Rb6SrCl8 (Fm-3m) was studied in r²SCAN+rVV10, where its theoretical least direct gap equals 5.66 eV.

Within HSE06, monoclinic AgSnTeO6 (C2/c) is found to have a theoretical least direct gap of 1.98 eV and a theoretical band gap with spin-orbit coupling of 1.88 eV.

Within HSE06, rhombohedral Rb4VF6 (R-3c) is found to have a theoretical least direct gap of 2.77 eV.

monoclinic SrThBr6 (C2/m) was studied in r²SCAN+rVV10, where its theoretical least direct gap equals 4.34 eV and its theoretical band gap with spin-orbit coupling equals 4.17 eV.

orthorhombic NH4PH2Se2 (Cmme) was studied in HSE06, where its theoretical least direct gap equals 2.92 eV and its theoretical band gap with spin-orbit coupling equals 2.83 eV.

tetragonal Na2AgNbS4 (I-42m) was studied in r2SCAN, where its theoretical least direct gap equals 1.63 eV.

Sr2UNpO6 (P21/c) was studied in HSE06, where its theoretical least direct gap equals 2.19 eV.

cubic NpVF6 (Fm-3m) was studied in HSE06, where its theoretical least direct gap equals 1.06 eV.

triclinic C4H10Al3FNO13P3 (P-1) was studied in HSE06, where its theoretical least direct gap equals 6.78 eV and its theoretical band gap with spin-orbit coupling equals 6.77 eV.

Within r²SCAN+rVV10, triclinic C7H7NO3 (P-1) is found to have a theoretical least direct gap of 2.39 eV.

monoclinic C10H12Ag2N2O6S8 (P2_1/c) was studied in HSE06, where its theoretical least direct gap equals 2.50 eV and its theoretical band gap with spin-orbit coupling equals 2.50 eV.

SrTmSi4N7 (P63mc) was studied in HSE06 (remark: 4f levels left out), where its theoretical least direct gap equals 4.45 eV.

Within r²SCAN+rVV10, rhombohedral CsK2PuCl6 (R3) is found to have a theoretical least direct gap of 1.14 eV and a theoretical band gap with spin-orbit coupling of 0.99 eV.

CuZnTi(PO4)3 (R3c) was studied in HSE06, where its theoretical least direct gap equals 2.46 eV.

Within HSE06, cubic Rb2NaCrF6 (Fm-3m) is found to have a theoretical least direct gap of 5.84 eV.

Within r²SCAN+U, orthorhombic KSrMnO4 (P2_12_12_1) is found to have a theoretical least direct gap of 2.09 eV.